Simulation summary

Compound & System & Method & Remark & IR intensity per cell from the dynamic dipole normal to the surface [km/mol] \\
\hline
SiO2 (amorphous, surface OH: 4.1 nm⁻²) & band of the Si-O stretch of O bonded to Hf and Si (mixed with the antisymmetric Hf-O stretch of O bonded to Hf and Si; the lower in wavenumber of 2 such; one mode per cell) at the reacting site after the step (O)2HfCl2* + H2O → (O)2HfCl(OH)* + HCl (earlier: HfCl4 binds at O-H and loses Cl as HCl, then the grafted group loses Cl as HCl to another O-H), cell covering 1.5 square nanometres & rev-vdW-DF2 & not checked against measurements; one small patch, and a learned potential made the glass; the product may have lower forms & 64 \\